Computed values

low-density a-InGaZnO4 (ρ = 5.53 g/cm³), O atom (neighbours Ga at 1.87 Å (which has 4 O), Zn at 1.96 Å (4 O), Zn at 2.02 Å (4 O), Zn at 2.07 Å (4 O)), pristine, quenched model 7, 1 eV broadening, energies calibrated against the measured ZnO peak by r2SCAN with half a core hole (remark: not checked against measurements; a learned potential made the glass) => X-ray absorption cross-section σ at O K-edge peak 1 of 2 1.30 Mb, O K-edge XAS intensity at the top of peak 2 of 2 (as a cross section) 0.48 Mb